Simulation summary

Calculations on a substitutional vanadium impurity at the Cd site in BeCd4Se5 (I-4, No. 82) (in the growth limit that most favours this defect) with r2SCAN+rVV10 with HSE06 band edges yield a formation energy in the +3 charge state with the Fermi level at the valence band maximum of 0.49 eV, a formation energy in the +2 charge state with the Fermi level at the valence band maximum of -0.03 eV, a formation energy in the +1 charge state with the Fermi level at the valence band maximum of -0.18 eV, a formation energy in the 0 charge state with the Fermi level at the valence band maximum of 1.19 eV and a formation energy in the -1 charge state with the Fermi level at the valence band maximum of 4.14 eV.

Calculations on a random alloy of Ti5Ge0.75Ga2.25 (P63/mcm) with r²SCAN yield a heat of formation of -0.6 eV/atom.

With r²SCAN, we obtain for Ru2SrO6 (P6_3/mcm, No. 193) a nearest-neighbour Ru–O distance of 1.94 Å and a nearest-neighbour Sr–O distance of 2.53 Å.

With r²SCAN, we obtain for the (110) surface of Rh2MnGa (Fm-3m) (ending in Rh2MnGa over Rh2MnGa) a specific surface energy of 1.9 J/m².

With r²SCAN, we obtain for the (110) facet of ZnCdGe2As4 (I-4, No. 82) (terminated by As over ZnGe, from the bulk band edges) an E_vac − E_CBM of 4.8 eV.

With r2SCAN with HSE06 band edges, we obtain for Li on Zn's site in AgZn3InS5 (P1) (site 1a at 0.5 0.34 0.01) (remark: further charges may be stable) a number of singly occupied orbitals in the 0 charge state of 1 and a number of singly occupied orbitals in the -1 charge state of 0.00.

With r²SCAN, we obtain for the Sr-Sr pair (Sr_Hf–Sr_Hf) in m-HfO2 (remark: the host may rearrange around Sr_Hf–Sr_Hf(+1); a lower state of Sr_Hf–Sr_Hf(+1) may be missing; the host may rearrange around Sr_Hf(+1); the host may rearrange around Sr_Hf(0)) an Eb for Sr_Hf (q = 0) + Sr_Hf (q = +1) ⇌ (Sr_Hf–Sr_Hf) (q = +1) (positive if bound) of 1.44 eV.

Calculations on a substitutional Mg impurity at the Na site in Na8CsB21O36 (I-4, No. 82) (Wyckoff position 8g (0.1, 0.39, 0.95)) with r2SCAN with HSE06 band edges (remark: further charges may be stable) yield a number of singly occupied orbitals in the +1 charge state of 0.00 and a number of singly occupied orbitals in the 0 charge state of 1.

With HSE06, we obtain for the (01-1) surface of Na2Ni(SeO4)2·2H2O (P-1) (ending in Na over H, from the bulk band edges) an E_vac − E_CBM of 1.9 eV.

Calculations on a missing Zn atom in tetragonal TiZn2O4 (4a site (0, 0.24, 0), most favorable growth conditions for the defect) with r2SCAN with HSE06 band edges yield a formation energy ΔEf with the Fermi level at the center of the bandgap of 1.07 eV.

With HSE06, we obtain for the (11-20) facet of 15R-ZnS (terminated by ZnS over ZnS, from the bulk band edges) an E_vac − E_VBM of 6.8 eV. In experiments on ZnS (phase not stated), the ionisation energy is 7.5 eV.

With r2SCAN with HSE06 band edges, we obtain for a missing Mg atom in ordered Mg0.75Zn0.25O (Pmmm, No. 47) (1a position with (x, y, z) = (0, 0, 0)) (remark: further charges may be stable) a free-to-bound emission linewidth at room temperature (electron capture in charge state -1) of 0.67 eV.